Calculated properties

Formula; Case; Theory; Remark; Result
a-SiO2 with an OH site density of 4.1 sites/nm²; reaction O-H* + Ta(NtBu)(NMe2)3 → O-Ta(NtBu)(NMe2)2* + HNMe2 (Ta(NtBu)(NMe2)3 = (tert-butylimido)tris(dimethylamido)tantalum), at a gas pressure of 10 Pa, in a 1.45 nm² simulation cell; transition-state theory on rev-vdW-DF2//r²SCAN+rVV10; "this method missed its lab check on sticking probabilities; a lower path may exist; one patch of a glass that a learned potential made; the saddle may be that of another motion; the slab has a lower form"; "log10 of the net rate per site in s⁻¹, ignoring competing reactions (150 °C) 4.1; log10 of the net rate per site in s⁻¹, ignoring competing reactions (250 °C) 4.1; log10 of the net rate per site in s⁻¹, ignoring competing reactions (350 °C) 3.9; log10 of the net rate per site in s⁻¹, ignoring competing reactions (450 °C) 3.2"
a-HfO2 with an OH site density of 6.7 sites/nm²; "reaction Hf(NMe2)4 → HfC8H24N4(H)* (in which the surface's O-H bond parts, with what it took from the surface in brackets; Hf(NMe2)4 = tetrakis(dimethylamido)hafnium) at a full inhibitor layer of butylamine (bound by BuNH2 + OH* → C4H10N* + H2O; 4.2 per nm²), less one molecule per cell,, at a gas pressure of 10 Pa, in a 1.19 nm² simulation cell"; transition-state theory on ωB97M-V//r²SCAN+rVV10; "not checked against measurements; from a constrained structure, not a true saddle; one patch of a glass that a learned potential made; the product can fall back, so it assumes a further step that takes 1 s; the top may be a constrained point on the way into the layer; with estimated vibrations"; "log10 of the net rate per site in s⁻¹, ignoring competing reactions (150 °C) -8.7; log10 of the net rate per site in s⁻¹, ignoring competing reactions (250 °C) -11.1; log10 of the net rate per site in s⁻¹, ignoring competing reactions (350 °C) -12.6"
clean Ru(0001); "reaction Ru(dmbd)(CO)3 → C9H9O3Ru* + H* (by C-H scission; Ru(dmbd)(CO)3 = tricarbonyl(2,3-dimethylbutadiene)ruthenium) at a full inhibitor layer of bis(dimethylamino)dimethylsilane (bound by SiMe2(NMe2)2 → SiC6H17N2* + ½ H2; 1.9 per nm²), at a gas pressure of 10 Pa, in a 1.57 nm² simulation cell"; transition-state theory on rev-vdW-DF2//r²SCAN+rVV10; "not checked against measurements; an unconfirmed saddle; assumes that the H is carried off; the inhibitors move aside, over an unknown barrier; with estimated vibrations"; "log10 of the net rate per site in s⁻¹, ignoring competing reactions (150 °C) -14.4; log10 of the net rate per site in s⁻¹, ignoring competing reactions (250 °C) -12.2; log10 of the net rate per site in s⁻¹, ignoring competing reactions (350 °C) -10.6"
amorphous Si3N4 with surface densities of 4.3 NH2 and 4.3 NH per nm²; "reaction N-H* + MoCl5 → N-MoCl4* + HCl at a full inhibitor layer of trichloro(propyl)silane (bound by Si(nPr)Cl3 + H* → SiC3H7Cl2* + HCl; 2.6 per nm²), at a gas pressure of 10 Pa, in a 1.16 nm² simulation cell"; transition-state theory on HSE06-D3(BJ)//r²SCAN+rVV10; "not checked against measurements; from a constrained structure, not a true saddle; its edge-sharing tetrahedra may be unusually reactive; its electronic state is in doubt; one patch of a glass that a learned potential made; the slab has a lower form; with estimated vibrations"; "log10 of the net rate per site in s⁻¹, ignoring competing reactions (250 °C) -11.3; log10 of the net rate per site in s⁻¹, ignoring competing reactions (400 °C) -9.2; log10 of the net rate per site in s⁻¹, ignoring competing reactions (550 °C) -7.9"
a-Al2O3 with an OH site density of 7.2 sites/nm²; "reaction O-H* + MoCl5 → O-MoCl4* + HCl at a full inhibitor layer of methanethiol (bound by MeSH + OH* → CH3S* + H2O; 4.5 per nm²), at a gas pressure of 10 Pa, in a 1.11 nm² simulation cell"; transition-state theory on r²SCAN+rVV10; "not checked against measurements; one patch of a glass that a learned potential made; the slab has a lower form; with estimated vibrations"; "log10 of the net rate per site in s⁻¹, ignoring competing reactions (250 °C) -8.9; log10 of the net rate per site in s⁻¹, ignoring competing reactions (400 °C) -7.4; log10 of the net rate per site in s⁻¹, ignoring competing reactions (550 °C) -6.5"
clean W(110); "reaction Hf(NEtMe)4 → C12H31HfN4* + H* (by C-H scission; Hf(NEtMe)4 = tetrakis(ethylmethylamido)hafnium) at a full inhibitor layer of butylphosphonic acid (bound by BuPO3H2 → PC4H10O3* + ½ H2; 5.4 per nm²), less one molecule per cell,, at a gas pressure of 10 Pa, in a 1.48 nm² simulation cell"; transition-state theory on r²SCAN+rVV10; "not checked against measurements; a higher saddle may lie on the way; an unconfirmed saddle; assumes that the H is carried off; the reference layer relaxed to a lower form; with estimated vibrations"; "log10 of the net rate per site in s⁻¹, ignoring competing reactions (150 °C) -27.0; log10 of the net rate per site in s⁻¹, ignoring competing reactions (250 °C) -23.3; log10 of the net rate per site in s⁻¹, ignoring competing reactions (350 °C) -20.7"
OH/H-terminated Si(100)-(2×1) (one of each per dimer, all OH on the same side of the dimer row); reaction OH* + aniline → NHPh* + H2O, at a gas pressure of 10 Pa, in a 1.18 nm² simulation cell; transition-state theory on ωB97M-V//r²SCAN+rVV10; "r2SCAN+rVV10 missed its lab check on sticking probabilities; with estimated vibrations"; "log10 of the net rate per site in s⁻¹, ignoring competing reactions (150 °C) -10.9; log10 of the net rate per site in s⁻¹, ignoring competing reactions (250 °C) -9.1; log10 of the net rate per site in s⁻¹, ignoring competing reactions (350 °C) -7.9; log10 of the net rate per site in s⁻¹, ignoring competing reactions (450 °C) -7.0"
clean TiN (100) facet; "reaction [C4H12NSi]* + Hf(NMe2)4 → NMe2* + [C4H12NSi]Hf(NMe2)3* (Hf(NMe2)4 = tetrakis(dimethylamido)hafnium) at a full inhibitor layer of bis(dimethylamino)dimethylsilane (bound by SiMe2(NMe2)2 → SiC4H12N* + C2H6N*; 1.1 per nm²), at a gas pressure of 10 Pa, in a 1.78 nm² simulation cell"; transition-state theory on rev-vdW-DF2//r²SCAN+rVV10; "not checked against measurements; a higher saddle may lie on the way; an unconfirmed saddle; other bonds change too; the product can fall back, so it assumes a further step that takes 1 s; with estimated vibrations"; "log10 of the net rate per site in s⁻¹, ignoring competing reactions (150 °C) -32.8; log10 of the net rate per site in s⁻¹, ignoring competing reactions (250 °C) -30.5; log10 of the net rate per site in s⁻¹, ignoring competing reactions (350 °C) -28.9"
a-Ta2O5 with an OH site density of 4.7 sites/nm²; "reaction O-H* + MoO2Cl2 → O-MoOCl2(OH)* at a full inhibitor layer of butylphosphonic acid (bound by BuPO3H2 + OH* → PC4H10O3* + H2O; 4.7 per nm²), less one molecule per cell,, at a gas pressure of 10 Pa, in a 1.27 nm² simulation cell"; transition-state theory on HSE06-D3(BJ)//r²SCAN+rVV10; "not checked against measurements; a surface atom is drawn up, over an unknown barrier; an unconfirmed saddle; one patch of a glass that a learned potential made; the product can fall back, so it assumes a further step that takes 1 s; the reference layer relaxed to a lower form; the slab has a lower form; with estimated vibrations"; "log10 of the net rate per site in s⁻¹, ignoring competing reactions (250 °C) -13.2; log10 of the net rate per site in s⁻¹, ignoring competing reactions (400 °C) -13.4; log10 of the net rate per site in s⁻¹, ignoring competing reactions (550 °C) -13.4"
clean Cu(111); "reaction Zr(NMe2)4 → Zr(NMe2)3* + NMe2* (Zr(NMe2)4 = tetrakis(dimethylamido)zirconium) at a full inhibitor layer of butanethiol (bound by BuSH → C4H9S* + ½ H2; 6.1 per nm²), less one molecule per cell,, at a gas pressure of 10 Pa, in a 1.48 nm² simulation cell"; transition-state theory on rev-vdW-DF2//r²SCAN+rVV10; "not checked against measurements; a higher saddle may lie on the way; a product has no bond to the surface, and might desorb; a surface atom is drawn up, over an unknown barrier; an unconfirmed saddle; the product can fall back, so it assumes a further step that takes 1 s; with estimated vibrations"; "log10 of the net rate per site in s⁻¹, ignoring competing reactions (150 °C) -44.2; log10 of the net rate per site in s⁻¹, ignoring competing reactions (250 °C) -38.4; log10 of the net rate per site in s⁻¹, ignoring competing reactions (350 °C) -35.0"